R3m InGaZnO4 with 11.1% of the Zn atoms replaced by Ti (1.4×10²¹ cm⁻³), Ga/Zn layer-ordered crystal, periodic neutral dopants, pristine r2SCAN cell, no SOC; TASK on r2SCAN geometries (remark: not checked against measurements); mean energy of the minority-spin Ti d level in the conduction band (above the valence band edge): 5.59 eV; bottom of the minority-spin Ti d level in the conduction band (above the valence band edge): 5.56 eV; top of the minority-spin Ti d level in the conduction band (above the valence band edge): 5.74 eV; fractional occupation of the conduction-band Ti d level in the minority spin channel: 0.0 %; share on Ti of the minority-spin Ti d level in the conduction band: 78 %